Calculated properties

1. barium ditelluride (BaTe2) in Pnma: r2SCAN+rVV10 elastic constant (C11) 60.6 GPa, elastic constant (C12) 31.3 GPa, elastic constant (C13) 20.7 GPa, elastic constant (C22) 65.8 GPa, elastic constant (C23) 19.8 GPa, elastic constant (C33) 64.6 GPa
2. AsMo2P in Imm2: r2SCAN reflectance (450 nm) 52 %, reflectance (550 nm) 51 %, reflectance (633 nm) 51 %, reflectance (650 nm) 50 %